a-InGaZnO$_{4}$ cooled at a rate of 3 × 10¹² K/s, O atom (bonded to 2 In, 1 Ga and 1 Zn; 3.95 Å from the defect) at interstitial H (charge -1; as H on metal; nearest metals Zn at 1.7 Å, In at 1.8 Å, In at 2.8 Å, Ga at 3.3 Å and Zn at 3.5 Å); r2SCAN (remark: not checked against measurements; a learned potential made the glass; usually not the lowest form at this charge; without the cell's charged background, about 0.2 eV higher per unit of positive charge; with the core hole its sign may differ); initial-state O 1s binding-energy shift (relative to its element's mean in the defect-free film): 0.76 eV; initial-state O 1s binding-energy shift (relative to the same atom without the defect): 0.07 eV